Calculated properties

When Mo2PtNi (space group P4/mmm) is calculated with rMS-RPBEl (remark: doubtful), the density of states within about 0.2 eV of the Fermi energy is 0.886 states/eV per atom and the ⟨vF⟩ is 3.061 10⁵ m/s.
We ran r2SCAN+SOC on Zr2SnSe3Te3 (space group P3m1) (remark: doubtful) and found that its density of states within about 0.2 eV of the Fermi energy is 0.233 states/eV per atom.
We ran DFT (LDA) on AlLa3Y2 (space group P4/mmm) (at the lattice parameters of MgLa3Y2) and found that its density of states within about 0.2 eV of the Fermi energy is 1.309 states/eV per atom.
When Ni3InSn2 (space group P6/mmm) (under biaxial strain of -3% in the (0001) plane) is calculated with DFT (LDA), the density of states within about 0.2 eV of the Fermi energy is 0.385 states/eV per atom.
We ran r2SCAN+SOC on SrMgZn2Ga (space group Imm2) and found that its density of states within about 0.2 eV of the Fermi energy is 0.524 states/eV per atom.
We ran WC on CoB (space group P63/mmc) (on the lattice of IrB) (remark: doubtful) and found that its density of states within about 0.2 eV of the Fermi energy is 0.330 states/eV per atom, its ⟨vF⟩ is 3.468 10⁵ m/s and its highest spin moment of any atom is 0.000 μB.
When BaLuTe2 (space group R-3m) (at the lattice parameters of BaLaTe2) is calculated with MS2, the density of states within about 0.2 eV of the Fermi energy is 0.518 states/eV per atom and the ⟨vF⟩ is 5.100 10⁵ m/s.
When MoSbBi (space group I4/mmm) (under biaxial strain of +1% in the (001) plane) is calculated with HISS, the density of states within about 0.2 eV of the Fermi energy is 0.430 states/eV per atom.